[PBEsol] CuAg2Co (C2/m), (010) slab, 6.7 Å thick film: work function = 4.40 eV
[RPBE] Li3Bi (trilithium bismuthide) (P63/mmc), (0001) slab, 17.0 Å thick film: theoretical smallest direct gap = 0.874 eV
[PBE] ordered Mg0.25Zn0.75O (Amm2), (010) slab, 7.9 Å thick film: ionization energy = 5.87 eV
[PBEsol] MgSn2Br6 (P-31m), (10-10) surface, 6.2 Å film: electron affinity = 3.74 eV
[PBE] InAlGa6N8 (Pm): volume = 12.1 Å³/atom
[PBE+D3(BJ)] BiSb3Se3Te3 (P1), neutral Te vacancy (site 3 of 3), 30-atom cell: mean outward shift of the defect site's first shell of neighbours = -0.166 Å, largest shift of a host atom = 0.363 Å
[r2SCAN] AgReO4 (silver(I) perrhenate) (I41/a): theoretical smallest direct gap = 2.338 eV
[revPBE] CuNaAs (P63/mmc), Ti-for-Na substitution, site fraction 1/8 (remark: doubtful): density of states within about 0.4 eV of the Fermi level = 0.448 states/eV per atom
[PBE+D3(BJ)] ZnCdSSe (R3m), (11-20) slab, 6.1 Å thick film: electron affinity = 3.97 eV
[PBE] Zn2Hg2SeSTe2 (Pm): mean distance from S to its 4 nearest neighbours = 2.513 Å, mean distance from Se to its 4 nearest neighbours = 2.612 Å
[r²SCAN+rVV10] ordered Si1.5Ge1.5N4 (C2) (remark: doubtful: it includes the strain energy of another functional's geometry): formation energy = -0.74 eV/atom
[PBEsol] Al4B2As3Sb3 (P3m1): lattice constant a = 3.965 Å, lattice constant c = 19.88 Å
[MACE-MPA-0 (machine-learned potential)] CrCoSi2 (P21), (100) slab, 9.1 Å thick film: surface energy = 2.39 J/m2
[LDA] AlCrNbC (P63mc), Ge-for-C substitution, site fraction 1/8: substitution energy = 3.06 eV
[PBEsol] CoNiSi4 (P4/nmm), (100) surface, 5.6 Å film: density of states within about 0.2 eV of the Fermi level = 0.483 states/eV per atom
[PET-OMat-S+D3(BJ) (machine-learned potential)] SnGe4Si (P3m1), (11-20) slab, slab thickness 8.3 Å, H-passivated: surface energy relative to the bulk and H2 molecules = 0.335 J/m²
[LDA] Ni2GeSi (Pmm2), (110) surface, 6.9 Å film: work function = 4.81 eV
[PBEsol] greenockite (cadmium monosulfide), (10-10) slab, 7.2 Å thick film: surface energy = 0.38 J/m2
[PET-MAD-S 1.6 (machine-learned potential)] Ti2CN (Pmmn), (100) slab, 7.5 Å thick film: surface energy = 3.58 J/m2
[AM05] MgCd4HgSe3S3 (Cm): hole mass (harmonic mean over directions) = 0.277 m_e, energy of mixing from MgCd4HgSe6 and MgCd4HgS6 in the Cm structure = 7.463 meV/atom
[PBEsol] rhombohedral graphite (carbon), sheet, 4-layer slab (remark: doubtful: it includes the strain energy of another functional's geometry): cleavage energy = 0.01 J/m2
[PW91] NiCoFe (P3m1), (11-20) slab, 5.0 Å thick film: density of states within about 0.2 eV of the Fermi level = 1.223 states/eV per atom, spin polarisation near the Fermi level = -72.15 %, largest spin moment on one atom = 3.061 μB
[PBEsol] Al3GaInSb5 (Cm): mean electron effective mass = 0.05 m_e
[PBEsol] HfO2, (100) film, about 10 Å thick, with S for the outermost O: electron affinity = 4.65 eV
[rev-vdW-DF2] Tl2Ti2AsPSe10 (Cm): mean spacing of the layers = 5.748 Å
[PBE] Ta3Nb2C5 (R-3m), B substituting for C (next to 6 Nb), 6.67% B: density of states within about 0.4 eV of the Fermi level = 0.328 states/eV per atom
[HSE06] BaBiO2Br (I4mm), (100) surface, 8.1 Å film: electron affinity = 2.56 eV
[PBE] BaTiO3 (Cmm2), H substituting for O (6-fold site), under +2.4% of biaxial strain in the (110) plane, 1 in 18 (remark: doubtful): net spin moment of the cell = 0.187 μB, largest spin moment on one atom = 0.024 μB
[HSE06] 4H-germanium, (0001) slab, slab thickness 13.2 Å, H-passivated: theoretical smallest direct gap = 0.926 eV
[r2SCAN] Zn6Eu3As4P2 (C2/m) (remark: doubtful): density of states within about 0.4 eV of the Fermi level = 0.382 states/eV per atom, spin polarisation near the Fermi level = 78.64 %
[RPBE] C15 Ni2Ca, Mn-for-Ni substitution, with 25% manganese: density of states within about 0.4 eV of the Fermi level = 0.615 states/eV per atom, spin polarisation near the Fermi level = -14.72 %, net spin moment of the cell = 4.001 μB, largest spin moment on one atom = 3.314 μB
[r2SCAN] VInP2Br2 (P-6m2): density of states within about 0.4 eV of the Fermi level = 0.527 states/eV per atom